Simulation summary

| crystal | space group | method | net spin moment [μ_B/atom] |
|---|---|---|---|
| CsIr2AsP | I4mm | DFT-PBE | 0.00 |
| BaPdP | No. 14 | DFT-r2SCAN | 0.00 |